First-principles data

When an ordered substitutional alloy with Sc occupying 1/4 of the Al sites in AlN (P6_3mc) (wurtzite phase, neutral P3m1 Al3ScN4 cell with complete (0001) layers of Sc, sheared on the (10-10) plane in the [-12-10] direction, remaining stresses relaxed to zero) is calculated with DFT-PBEsol, the true shear stress at a shear strain of 1.4% is 1.36 GPa, the true shear stress at a shear strain of 3.5% is 3.37 GPa, the true shear stress at a shear strain of 7% is 6.45 GPa, the true shear stress at a shear strain of 10.5% is 9.00 GPa, the true shear stress at a shear strain of 14% is 10.8 GPa and the true shear stress at a shear strain of 17.5% is 11.8 GPa.